Calculated properties

gaseous MgCp(OSiMe3)⁺, doublet, rearranged, cation of: (cyclopentadienyl)(trimethylsiloxo)magnesium by ωB97X-D3(BJ) -> R_Mg–O 1.815 Å